Calculated properties

| Crystal | Symmetry | Method | Magnitude of the Ir quadrupole coupling constant [MHz] | max. NQR freq. (Ir) [MHz] |
|---|---|---|---|---|
| EuPaIr2 | Pmmn | r2SCAN | 801 | 401 |